compound & case & method & remark & result \\
\hline
(100) germanium with a 2×1 dimer reconstruction and every dimer atom singly F-terminated & etch step (*Ge)2(*GeF)GeF + H2O(g) → (*Ge)2(*GeF)Ge(OH) + HF(g) (H2O replacing F), 1.28 nm² cell & r²SCAN+rVV10 & so low a frequency is only rough & lower bound for the imaginary wavenumber at the transition state 177 cm⁻¹ \\
low-cristobalite SiO$_{2}$(101) with 4.9 single silanol groups per square nanometre & reaction O-VOCl2* + H2O + H2O → O-VOCl(OH)* + HCl + H2O (co-reactant's ligand exchange; following O-H* + VOCl3 → O-VOCl2* + HCl; the grafted V is bonded to one O of the surface), 1.63 nm² cell & r²SCAN+rVV10 & - & lower bound on ν‡ (imaginary mode, absolute value) 34 cm⁻¹ \\
(100)-oriented Si$_{0.5}$Ge$_{0.5}$ with a 2×1 surface whose dimer atoms each carry one Cl & etch step (*Ge)2SiCl2 + H(g) → (*Ge)SiHCl2 + *Ge• (H• breaking the Si-Ge back bond, from the Si side; once the site has reacted with 1 Cl2), at a site with one Si that starts bonded to Cl at 2.03, Cl at 2.09, Ge at 2.37 and Ge at 2.43 Å, whose 2.43 Å bond breaks, 1.22 nm² cell & r²SCAN+rVV10 & includes the strain of a crowded layer; one random arrangement of the alloy; the saddle may be that of another motion; so low a frequency is only rough & lower bound for the imaginary wavenumber at the transition state 123 cm⁻¹ \\
otherwise H-covered Si(110) & reaction Si(SiH3)4(g) → Si(SiH3)3* + SiH3* (dissociative adsorption) at two bonded surface atoms (bare Si and bare Si), 1.25 nm² cell & r²SCAN+rVV10 & so low a frequency is only rough & imaginary wavenumber of the transition state (lower limit) 108 cm⁻¹ \\